Formula & System & Theory & Remark & log10 k_r (reverse reaction, k_r in s⁻¹) at 250 °C \\
\hline
bare Ru(0001) & reaction HfCp(NMe2)3 → C11H22HfN3* + H* (by C-H scission; HfCp(NMe2)3 = (cyclopentadienyl)tris(dimethylamido)hafnium) at a full inhibitor layer of hexafluoroacetylacetone (enol) (bound by Hhfac → C5HO2F6* + ½ H2; 2.5 per nm²), 1.57 nm² cell, gas at 10 Pa & transition-state theory on rev-vdW-DF2//r2SCAN+rVV10 & not checked against measurements; a product has no bond to the surface, and might desorb; an unconfirmed saddle; the inhibitors move aside, over an unknown barrier; with estimated vibrations & 2.0 \\